Relaxed structures from a DFT study of interstitial N at the Frank partial of vacancy type in Si (Fd-3m)

They can include metastable forms and reference structures, such as a clean host or a free molecule. Learned potentials proposed many of the starting structures, and made any amorphous part.

The defect in the dipole's cell (NSi616, charge -1), relaxed in r2SCAN:
617
Lattice="21.269 -20.057 -2.2998 19.0102 20.057 1.6686 0 0 15.3992" pbc="T T T"
Si 31.854 -7.069 -0.556
Si 34.032 -6.064 -0.584
Si 34.04 -3.671 -0.605
Si 29.524 -3.276 -0.565
Si 36.272 -2.795 -0.617
Si 22.984 -13.39 -0.36
Si 23.016 -11.041 -0.367
Si 29.71 -10.606 -0.448
Si 25.243 -10.176 -0.396
Si 25.271 -7.823 -0.4
Si 20.746 -7.286 -0.362
Si 27.452 -6.834 -0.438
Si 20.751 -4.975 -0.36
Si 27.444 -4.476 -0.435
Si 22.954 -4.195 -0.38
Si 18.622 -1.135 -0.377
Si 25.044 -1.113 -0.369
Si 18.422 -17.28 -0.333
Si 20.697 -16.527 -0.343
Si 20.728 -14.177 -0.339
Si 16.175 -13.319 -0.296
Si 16.197 -10.954 -0.291
Si 18.479 -10.335 -0.328
Si 18.505 -8.014 -0.338
Si 14.024 -6.871 -0.292
Si 14.044 -4.538 -0.33
Si 16.351 -4.164 -0.348
Si 22.893 -1.904 -0.339
Si 11.759 -9.697 -0.186
Si 11.733 -7.311 -0.159
Si 24.963 1.149 -0.197
Si 7.355 -6.04 -0.078
Si 7.391 -3.626 -0.04
Si 9.663 -2.88 -0.046
Si 2.816 -0.378 0.045
Si 27.238 1.488 0.02
Si 7.314 0.441 0.132
Si 9.551 -0.346 0.243
Si 30.779 0.307 1.075
Si 33 -0.442 1.232
Si 30.729 -3.939 1.342
Si 32.902 -2.883 1.313
Si 13.195 -1.365 1.272
Si 39.698 -0.379 1.309
Si 37.451 0.392 1.289
Si 30.723 -6.354 1.384
Si 15.474 -1.138 1.425
Si 30.601 2.905 1.367
Si 32.87 3.652 1.378
Si 32.911 6.079 1.416
Si 26.363 -13.261 1.537
Si 26.391 -10.886 1.524
Si 28.573 -9.89 1.484
Si 28.606 -7.504 1.476
Si 24.124 -7.133 1.534
Si 24.126 -4.803 1.546
Si 26.313 -3.85 1.526
Si 19.672 -1.913 1.54
Si 15.448 1.127 1.523
Si 28.534 7.42 1.532
Si 28.513 9.789 1.543
Si 21.851 -17.287 1.58
Si 24.111 -16.49 1.571
Si 17.31 -14.124 1.621
Si 24.133 -14.128 1.562
Si 19.587 -13.422 1.593
Si 19.619 -11.082 1.592
Si 21.873 -10.314 1.564
Si 15.107 -10.089 1.642
Si 21.898 -7.98 1.56
Si 15.111 -7.744 1.626
Si 17.402 -7.235 1.589
Si 17.431 -4.936 1.576
Si 19.652 -4.22 1.566
Si 12.971 -3.649 1.593
Si 21.829 -1.148 1.579
Si 17.558 1.947 1.596
Si 26.248 6.957 1.638
Si 24.075 10.994 1.622
Si 24.09 13.354 1.629
Si 12.833 -10.639 1.718
Si 26.113 -1.545 1.654
Si 21.767 1.153 1.65
Si 23.925 1.904 1.715
Si 17.364 4.224 1.675
Si 23.943 4.186 1.657
Si 12.776 4.414 1.736
Si 26.224 4.634 1.689
Si 19.563 5.005 1.665
Si 19.547 7.312 1.675
Si 14.99 7.8 1.712
Si 21.783 8.044 1.656
Si 15.02 10.16 1.715
Si 21.796 10.363 1.652
Si 17.247 11.04 1.686
Si 17.275 13.393 1.684
Si 19.53 14.188 1.664
Si 19.558 16.539 1.672
Si 21.831 17.296 1.663
Si 8.41 -6.975 1.835
Si 10.658 -6.358 1.791
Si 10.666 -3.941 1.837
Si 12.801 6.791 1.752
Si 10.562 10.586 1.767
Si 3.972 -3.543 1.913
Si 6.244 -2.794 1.901
Si 3.988 2.802 1.946
Si 10.694 3.142 1.931
Si 6.226 3.659 1.936
Si 6.235 6.051 1.909
Si 8.415 7.048 1.877
Si 6.194 -0.383 2.031
Si 27.731 0.159 1.991
Si 3.955 0.41 1.983
Si 10.573 0.677 2.225
Si 29.74 -0.672 2.954
Si 12.618 -0.119 3.139
Si 34.041 -3.662 3.241
Si 29.587 -3.148 3.243
Si 36.275 -2.793 3.234
Si 36.33 -0.397 3.212
Si 34.103 0.401 3.171
Si 31.863 -7.078 3.302
Si 34.034 -6.059 3.266
Si 34.019 2.817 3.286
Si 36.288 3.567 3.271
Si 29.617 3.973 3.345
Si 29.711 -10.607 3.403
Si 27.476 -6.799 3.412
Si 27.506 -4.42 3.426
Si 16.488 -1.897 3.363
Si 14.238 1.581 3.442
Si 29.616 6.402 3.399
Si 31.86 7.027 3.359
Si 18.427 -17.278 3.522
Si 20.701 -16.524 3.51
Si 20.732 -14.173 3.514
Si 22.989 -13.384 3.491
Si 23.022 -11.032 3.484
Si 18.476 -10.34 3.522
Si 25.251 -10.161 3.453
Si 18.497 -8.02 3.512
Si 25.286 -7.801 3.451
Si 20.737 -7.295 3.489
Si 20.734 -4.988 3.492
Si 14.043 -4.541 3.518
Si 16.351 -4.165 3.5
Si 22.934 -4.212 3.48
Si 22.785 -1.929 3.536
Si 18.637 -1.138 3.455
Si 18.584 1.162 3.514
Si 25.163 10.143 3.546
Si 27.436 10.7 3.481
Si 16.175 -13.322 3.555
Si 16.194 -10.958 3.56
Si 14.021 -6.875 3.557
Si 24.898 -1.112 3.585
Si 20.732 1.932 3.567
Si 27.313 3.687 3.582
Si 13.979 3.863 3.635
Si 20.654 4.239 3.586
Si 16.167 4.815 3.609
Si 22.867 4.959 3.581
Si 16.159 7.142 3.628
Si 22.884 7.261 3.576
Si 25.163 7.803 3.563
Si 18.383 7.994 3.603
Si 18.399 10.327 3.606
Si 13.879 10.877 3.647
Si 20.651 11.103 3.581
Si 13.904 13.253 3.637
Si 20.677 13.442 3.585
Si 16.13 14.133 3.613
Si 22.953 14.152 3.561
Si 16.149 16.497 3.607
Si 18.407 17.3 3.6
Si 11.756 -9.708 3.661
Si 11.73 -7.319 3.689
Si 24.856 1.153 3.7
Si 11.665 7.483 3.69
Si 11.7 9.871 3.686
Si 7.353 -6.034 3.771
Si 7.39 -3.622 3.81
Si 9.663 -2.879 3.803
Si 9.557 6.316 3.8
Si 2.815 -0.377 3.896
Si 0.566 0.393 3.875
Si 27.132 1.387 3.873
Si 7.363 2.875 3.864
Si 9.548 3.888 3.851
Si 7.314 0.441 3.982
Si 9.552 -0.346 4.093
Si 30.735 0.356 4.946
Si 13.205 -1.366 5.118
Si 32.969 -0.43 5.059
Si 37.459 0.393 5.148
Si 30.719 -6.33 5.22
Si 30.729 -3.894 5.174
Si 32.909 -2.871 5.164
Si 39.704 -0.379 5.165
Si 30.606 2.906 5.238
Si 32.875 3.652 5.23
Si 28.574 -9.886 5.332
Si 28.61 -7.496 5.324
Si 15.487 -1.138 5.271
Si 32.91 6.074 5.268
Si 28.548 7.358 5.349
Si 21.85 -17.286 5.434
Si 24.11 -16.489 5.423
Si 24.133 -14.126 5.413
Si 19.584 -13.424 5.444
Si 26.363 -13.258 5.387
Si 19.616 -11.084 5.442
Si 26.392 -10.883 5.373
Si 21.871 -10.316 5.413
Si 21.895 -7.983 5.41
Si 17.396 -7.24 5.44
Si 24.122 -7.137 5.384
Si 17.422 -4.942 5.427
Si 24.124 -4.809 5.396
Si 19.641 -4.225 5.419
Si 26.314 -3.859 5.374
Si 12.972 -3.65 5.442
Si 19.628 -1.918 5.403
Si 15.455 1.126 5.367
Si 17.566 1.944 5.436
Si 28.517 9.75 5.376
Si 17.306 -14.126 5.473
Si 15.103 -10.093 5.492
Si 15.106 -7.748 5.476
Si 26.081 -1.567 5.535
Si 21.771 -1.149 5.457
Si 21.718 1.152 5.517
Si 17.362 4.221 5.523
Si 23.946 4.187 5.506
Si 26.249 4.574 5.506
Si 19.557 5.003 5.513
Si 26.259 6.912 5.47
Si 19.545 7.31 5.522
Si 21.78 8.041 5.502
Si 21.794 10.362 5.5
Si 17.248 11.04 5.536
Si 24.07 11.003 5.471
Si 17.276 13.393 5.534
Si 24.087 13.36 5.479
Si 19.53 14.189 5.514
Si 19.558 16.539 5.522
Si 21.831 17.297 5.514
Si 12.829 -10.643 5.568
Si 10.658 -6.359 5.639
Si 23.861 1.914 5.611
Si 12.778 4.411 5.585
Si 12.803 6.787 5.6
Si 14.992 7.799 5.562
Si 15.022 10.159 5.564
Si 10.566 10.579 5.622
Si 8.411 -6.979 5.674
Si 10.666 -3.941 5.685
Si 8.415 7.047 5.727
Si 3.972 -3.543 5.764
Si 6.244 -2.794 5.752
Si 3.955 0.41 5.833
Si 3.987 2.802 5.797
Si 10.695 3.139 5.781
Si 6.225 3.658 5.786
Si 6.235 6.051 5.76
Si 6.194 -0.383 5.882
Si 27.693 0.137 5.866
Si 10.578 0.675 6.074
Si 29.716 -0.678 6.814
Si 12.625 -0.119 6.985
Si 34.068 0.397 7.017
Si 31.865 -7.08 7.133
Si 34.035 -6.058 7.112
Si 34.041 -3.66 7.093
Si 29.588 -3.155 7.095
Si 36.274 -2.793 7.084
Si 36.308 -0.397 7.056
Si 34.011 2.815 7.142
Si 36.283 3.565 7.124
Si 29.712 -10.609 7.247
Si 16.477 -1.898 7.223
Si 29.61 3.969 7.214
Si 31.857 7.023 7.209
Si 22.986 -13.386 7.341
Si 23.02 -11.034 7.334
Si 25.25 -10.163 7.303
Si 25.285 -7.803 7.301
Si 20.733 -7.298 7.339
Si 27.476 -6.801 7.261
Si 20.73 -4.991 7.341
Si 27.503 -4.423 7.278
Si 22.93 -4.216 7.331
Si 18.622 -1.137 7.326
Si 14.246 1.58 7.289
Si 29.612 6.398 7.253
Si 27.437 10.694 7.31
Si 18.415 -17.28 7.378
Si 20.694 -16.526 7.362
Si 20.728 -14.175 7.365
Si 16.168 -13.325 7.406
Si 16.19 -10.96 7.41
Si 18.473 -10.342 7.372
Si 18.494 -8.023 7.362
Si 14.02 -6.874 7.407
Si 14.041 -4.541 7.369
Si 16.347 -4.166 7.351
Si 22.763 -1.935 7.393
Si 18.558 1.162 7.373
Si 20.699 1.934 7.433
Si 27.306 3.673 7.435
Si 20.651 4.241 7.433
Si 22.865 4.963 7.428
Si 22.882 7.263 7.423
Si 25.164 7.796 7.388
Si 25.164 10.138 7.38
Si 20.651 11.102 7.43
Si 20.677 13.441 7.434
Si 22.952 14.152 7.412
Si 11.755 -9.704 7.509
Si 11.73 -7.317 7.539
Si 24.871 -1.117 7.459
Si 13.979 3.861 7.485
Si 16.167 4.812 7.459
Si 16.16 7.139 7.478
Si 11.669 7.476 7.538
Si 18.384 7.993 7.453
Si 11.707 9.861 7.534
Si 18.399 10.326 7.456
Si 13.881 10.876 7.495
Si 13.908 13.254 7.486
Si 16.132 14.133 7.463
Si 16.151 16.497 7.458
Si 18.408 17.3 7.451
Si 7.355 -6.041 7.617
Si 24.846 1.149 7.564
Si 9.559 6.313 7.649
Si 7.391 -3.626 7.658
Si 9.663 -2.881 7.653
Si 2.817 -0.377 7.749
Si 0.57 0.394 7.728
Si 27.126 1.373 7.746
Si 7.364 2.874 7.713
Si 9.549 3.885 7.699
Si 7.315 0.44 7.831
Si 9.553 -0.347 7.941
Si 30.699 0.328 8.825
Si 32.944 -0.441 8.913
Si 30.737 -3.945 9.009
Si 32.901 -2.885 9.017
Si 13.197 -1.364 8.971
Si 39.695 -0.379 9.011
Si 37.445 0.392 8.992
Si 30.727 -6.361 9.055
Si 15.477 -1.138 9.127
Si 30.588 2.906 9.117
Si 32.86 3.648 9.085
Si 32.902 6.073 9.121
Si 26.363 -13.262 9.235
Si 26.391 -10.888 9.221
Si 28.574 -9.894 9.177
Si 28.61 -7.509 9.17
Si 24.119 -7.139 9.232
Si 24.12 -4.81 9.247
Si 26.309 -3.861 9.225
Si 15.448 1.127 9.224
Si 28.533 7.398 9.18
Si 28.511 9.774 9.215
Si 21.851 -17.288 9.281
Si 24.111 -16.49 9.271
Si 17.297 -14.13 9.325
Si 24.133 -14.128 9.261
Si 19.578 -13.427 9.294
Si 19.613 -11.087 9.292
Si 21.868 -10.318 9.263
Si 15.105 -10.087 9.342
Si 21.893 -7.985 9.259
Si 15.109 -7.743 9.327
Si 17.398 -7.237 9.29
Si 17.424 -4.939 9.277
Si 19.642 -4.224 9.27
Si 12.972 -3.649 9.292
Si 19.64 -1.917 9.264
Si 21.787 -1.15 9.33
Si 17.557 1.946 9.298
Si 26.226 4.612 9.329
Si 26.248 6.938 9.303
Si 21.796 10.363 9.349
Si 24.075 10.993 9.316
Si 24.09 13.353 9.326
Si 12.832 -10.634 9.418
Si 26.058 -1.571 9.401
Si 21.71 1.152 9.367
Si 17.363 4.224 9.375
Si 23.936 4.188 9.353
Si 12.778 4.41 9.436
Si 19.561 5.005 9.365
Si 19.547 7.312 9.373
Si 14.992 7.797 9.411
Si 21.783 8.044 9.352
Si 15.023 10.157 9.414
Si 17.248 11.039 9.386
Si 17.277 13.392 9.385
Si 19.531 14.188 9.365
Si 19.558 16.538 9.373
Si 21.831 17.297 9.365
Si 8.411 -6.98 9.527
Si 10.658 -6.359 9.489
Si 10.666 -3.941 9.536
Si 23.851 1.913 9.47
Si 12.803 6.786 9.451
Si 10.567 10.577 9.459
Si 3.974 -3.546 9.613
Si 6.246 -2.797 9.601
Si 3.99 2.801 9.646
Si 10.695 3.139 9.631
Si 6.227 3.658 9.635
Si 6.236 6.051 9.608
Si 8.417 7.046 9.573
Si 6.197 -0.385 9.731
Si 27.682 0.118 9.741
Si 3.959 0.409 9.683
Si 10.574 0.676 9.924
Si 29.673 -0.842 10.627
Si 12.618 -0.119 10.839
Si 34.037 -3.674 10.943
Si 29.559 -3.253 10.912
Si 36.268 -2.795 10.935
Si 36.302 -0.398 10.904
Si 34.059 0.395 10.861
Si 31.857 -7.074 10.992
Si 34.033 -6.066 10.96
Si 33.982 2.811 11.004
Si 36.263 3.561 10.98
Si 29.571 4.087 11.034
Si 29.71 -10.607 11.099
Si 25.277 -7.819 11.148
Si 27.464 -6.83 11.105
Si 27.473 -4.468 11.13
Si 16.477 -1.896 11.074
Si 14.237 1.58 11.145
Si 29.592 6.47 11.082
Si 31.851 7.036 11.058
Si 18.422 -17.281 11.22
Si 20.697 -16.527 11.208
Si 20.728 -14.177 11.212
Si 22.985 -13.389 11.189
Si 23.017 -11.039 11.183
Si 18.47 -10.343 11.222
Si 25.246 -10.173 11.151
Si 18.496 -8.023 11.212
Si 20.735 -7.298 11.189
Si 20.733 -4.99 11.19
Si 14.043 -4.538 11.219
Si 16.35 -4.164 11.203
Si 22.931 -4.214 11.184
Si 18.622 -1.135 11.178
Si 18.567 1.165 11.228
Si 27.278 3.734 11.244
Si 25.169 7.794 11.244
Si 25.166 10.135 11.234
Si 27.438 10.694 11.164
Si 16.154 -13.328 11.255
Si 16.187 -10.962 11.259
Si 14.022 -6.871 11.257
Si 22.811 -1.929 11.258
Si 20.709 1.936 11.291
Si 13.979 3.863 11.337
Si 20.655 4.243 11.286
Si 16.168 4.815 11.311
Si 22.868 4.969 11.28
Si 16.16 7.141 11.329
Si 22.884 7.268 11.274
Si 18.385 7.993 11.304
Si 18.401 10.326 11.306
Si 13.88 10.875 11.343
Si 20.653 11.101 11.28
Si 13.905 13.251 11.333
Si 20.679 13.44 11.284
Si 16.13 14.133 11.313
Si 22.955 14.149 11.26
Si 16.148 16.497 11.309
Si 18.406 17.3 11.301
Si 11.758 -9.699 11.361
Si 11.732 -7.313 11.389
Si 24.941 -1.148 11.382
Si 24.841 1.127 11.407
Si 11.666 7.482 11.388
Si 11.701 9.87 11.383
Si 7.355 -6.041 11.469
Si 7.391 -3.626 11.509
Si 9.663 -2.88 11.503
Si 9.548 3.887 11.549
Si 9.558 6.316 11.498
Si 2.816 -0.379 11.595
Si 0.567 0.392 11.573
Si 27.097 1.447 11.56
Si 7.364 2.874 11.563
Si 7.315 0.44 11.682
Si 9.552 -0.347 11.792
Si 30.676 -0.046 12.685
Si 13.196 -1.365 12.822
Si 32.978 -0.471 12.767
Si 37.448 0.391 12.837
Si 30.711 -6.343 12.918
Si 30.7 -3.917 12.884
Si 32.897 -2.904 12.867
Si 39.697 -0.38 12.858
Si 32.798 3.631 12.947
Si 28.572 -9.893 13.031
Si 28.602 -7.508 13.023
Si 15.475 -1.137 12.978
Si 30.432 3.135 13.013
Si 32.883 6.066 12.97
Si 21.851 -17.287 13.129
Si 24.111 -16.49 13.12
Si 24.133 -14.129 13.111
Si 19.58 -13.426 13.141
Si 26.363 -13.262 13.085
Si 19.615 -11.086 13.141
Si 26.389 -10.888 13.072
Si 21.869 -10.318 13.112
Si 21.898 -7.985 13.108
Si 17.404 -7.232 13.14
Si 24.123 -7.139 13.08
Si 17.431 -4.935 13.128
Si 24.14 -4.811 13.087
Si 19.649 -4.219 13.12
Si 26.302 -3.801 13.06
Si 12.972 -3.649 13.143
Si 19.644 -1.914 13.112
Si 15.448 1.127 13.074
N 29.915 1.476 13.095
Si 17.557 1.947 13.149
Si 28.537 7.401 13.052
Si 28.513 9.777 13.076
Si 17.3 -14.128 13.167
Si 15.113 -10.078 13.193
Si 15.115 -7.736 13.177
Si 26.417 -1.48 13.167
Si 21.791 -1.147 13.17
Si 21.732 1.155 13.224
Si 17.364 4.225 13.225
Si 23.948 4.2 13.205
Si 26.244 4.606 13.199
Si 19.562 5.005 13.216
Si 26.253 6.935 13.168
Si 19.548 7.312 13.224
Si 21.784 8.044 13.204
Si 21.797 10.363 13.2
Si 17.248 11.04 13.235
Si 24.076 10.993 13.168
Si 17.276 13.392 13.234
Si 24.091 13.353 13.177
Si 19.531 14.188 13.214
Si 19.559 16.538 13.222
Si 21.832 17.295 13.213
Si 12.841 -10.62 13.269
Si 10.659 -6.358 13.34
Si 23.875 1.928 13.311
Si 12.777 4.414 13.286
Si 12.801 6.79 13.301
Si 14.991 7.8 13.261
Si 15.021 10.16 13.264
Si 10.563 10.583 13.315
Si 8.411 -6.979 13.38
Si 10.666 -3.941 13.387
Si 8.416 7.047 13.424
Si 3.973 -3.546 13.463
Si 6.245 -2.796 13.451
Si 3.956 0.409 13.532
Si 28.26 0.672 13.509
Si 3.989 2.801 13.495
Si 10.694 3.142 13.481
Si 6.226 3.659 13.484
Si 6.235 6.051 13.458
Si 6.195 -0.385 13.581
Si 10.573 0.677 13.775
Si 29.713 -0.905 14.634
Si 36.313 -0.399 14.75
Si 12.618 -0.118 14.689
Si 34.076 0.391 14.716
Si 34 2.81 14.831
Si 36.274 3.562 14.816
Si 16.477 -1.896 14.923
Si 31.865 7.054 14.914
Si 14.237 1.582 14.994
Si 29.576 4.156 14.986
Si 29.603 6.518 14.991
Si 27.438 10.696 15.022
Si 18.569 1.164 15.077
Si 20.712 1.935 15.136
Si 20.658 4.242 15.136
Si 22.872 4.968 15.131
Si 22.884 7.267 15.128
Si 25.167 7.797 15.101
Si 25.166 10.137 15.088
Si 20.652 11.102 15.131
Si 20.678 13.44 15.134
Si 22.954 14.149 15.111
Si 18.407 17.299 15.149
Si 27.287 3.79 15.177
Si 13.978 3.864 15.186
Si 16.167 4.816 15.16
Si 16.16 7.142 15.178
Si 11.665 7.483 15.239
Si 18.385 7.994 15.154
Si 11.7 9.871 15.235
Si 18.4 10.327 15.156
Si 13.879 10.877 15.195
Si 13.904 13.253 15.185
Si 16.129 14.133 15.162
Si 16.149 16.497 15.157
Si 9.557 6.317 15.349
Si 0.567 0.393 15.422
Si 7.364 2.875 15.413
Si 9.548 3.888 15.399
